C₁₈H₁₂N₂NiS₂ (space group P2₁/c, monoclinic) / r2SCAN+rVV10 / Pugh's ratio B/G: 2.42 / vl: 3.80 km/s / transverse acoustic velocity: 1.96 km/s / average acoustic velocity: 2.19 km/s / Debye temperature: 307 K / κ_min: 0.95 W m-1 K-1
ZrNi₂Pt (space group I4̄m2, tetragonal) / DFT (r2SCAN) / plasma frequency: 3.97 eV / root-mean-square Fermi velocity: 4.14 ×10⁵ m/s / ρ0λ product: 14.2 ×10⁻¹⁶ Ω m² / lowest plasma frequency ωp: 3.89 eV / ħω_p (max): 4.00 eV / figure of merit ρλ along the optimal transport axis: 13.2 ×10⁻¹⁶ Ω m²
C13H15N3O2 (space group P-1) / r2SCAN+rVV10 shifted to the HSE06 gap / photon energy hν at the 1 per micron onset of direct absorption: 3.39 eV / calculated absorption onset relative to the band gap: 0.04 eV / photon energy hν at the 10 per micron onset of direct absorption: 3.64 eV / absorption coefficient at 589 nm from direct transitions: 0.00 per μm / maximum theoretical PV efficiency for a 0.5-micrometer-thick absorber (direct absorption only): 1.7 %
C₄H₈ClN₃O (space group P2₁/c, monoclinic) / r2SCAN+rVV10 shifted to the HSE06 gap / zero-frequency electronic refractive index: 1.66 / high-frequency dielectric constant: 2.76 / refractive index n (λ = 589 nm): 1.68 / optical anisotropy Δn in the long-wavelength limit: 0.225 / birefringence value (Δn) at λ = 589 nm: 0.242 / Abbe's number: 42
Nb₄Mn₂In₅ (space group P2/m, monoclinic) / DFT (r2SCAN) / second-order elastic constant C11: 187 GPa / second-order elastic constant C12: 63.6 GPa / second-order elastic constant C13: 63.6 GPa / second-order elastic constant C22: 175 GPa / second-order elastic constant C23: 73.2 GPa / second-order elastic constant C33: 202 GPa
K₂TlGa₃F₁₂ (space group R3̄m, rhombohedral) / DFT (r2SCAN) / density-of-states mass of conduction electrons: 2.7 mₑ / Nc at room temperature: 1.1e+20 cm⁻³ / CB1–CB2 separation: 1.65 eV / effective mass of a hole (m*h): 7.0 mₑ / density-of-states mass md* for holes: 16 mₑ / Nv at room temperature: 1.6e+21 cm⁻³
AuSnSbTe₃ (space group P2₁/m, monoclinic) / r2SCAN+rVV10 / energy separation ΔE to the next valence band: 0.36 eV
melilite-type Eu₂P₃N₇ / DFT (r2SCAN) / N 2p PDOS per atom integrated over occupied states: 4.2 / centroid of the occupied N 2p PDOS (EF = 0): -3.44 eV
NbRhPt (space group Cmcm, orthorhombic) / DFT (r2SCAN) / density of states at the Fermi level: 0.72 per eV per atom
Pt₈In₂Sb (space group P4/mmm, tetragonal) / DFT (r2SCAN) / ⟨q_Bader⟩(Pt): -0.41 e / ⟨q_Bader⟩(In): 1.16 e / ⟨q_Bader⟩(Sb): 0.94 e
KSH (space group P21/m) / DFT (r2SCAN) / first-neighbor distance r(H–S): 1.35 angstrom / first-neighbor distance r(K–S): 3.25 angstrom
Li₃NbO₄ (space group P2/c, monoclinic) / r2SCAN shifted to the HSE06 gap / photon energy hν at the 1 per micron onset of direct absorption: 5.71 eV / calculated absorption onset relative to the band gap: 0.22 eV / photon energy hν at the 10 per micron onset of direct absorption: 5.86 eV / absorption coefficient at 589 nm from direct transitions: 0.00 per μm / maximum theoretical PV efficiency for a 0.5-micrometer-thick absorber (direct absorption only): 0.0 %
Sr₆Br₇Cl₅ (space group Amm2, orthorhombic) / r2SCAN+rVV10 / enthalpy of formation: -2.56 eV per atom
Mg₄IrPd₃ (space group P4/mmm, tetragonal) / DFT (r2SCAN) / interband contribution to ε2 at 3 eV: 7.8 / interband contribution to ε2 at 5 eV: 4.6
Ta₃VCr₇Al (space group P3m1, trigonal) / DFT (r2SCAN) / unscreened Drude plasma frequency ħω_p: 3.12 eV / unscreened plasma energy (minimum over polarisation directions): 3.02 eV / lowest bulk plasmon energy: 21.05 eV / αs (opaque sample): 38 % / visible light transmittance of a 10 nm film: 12 % / width of the hyperbolic region: 0.00 eV
Pd₄P (space group Pm, monoclinic) / DFT (r2SCAN) / density of states at the Fermi level: 0.35 per eV per atom